gallium phosphide, N_{P}-Si_{Ga}, in its lowest form at each charge by HSE06 (remark: a charge isn't stable at this strain; not checked against measurements) -> change in formation energy at +1% strain under uniaxial stress along [110] in the most favourable orientation (charge 0) 69 meV